Simulation summary

Formula  Symmetry  Theory  Lithium storage capacity with a lower cutoff voltage of 0.05 V [mAh/g]
La2O  R-3m  r2SCAN  0
orthorhombic LaScO3  -  r2SCAN  0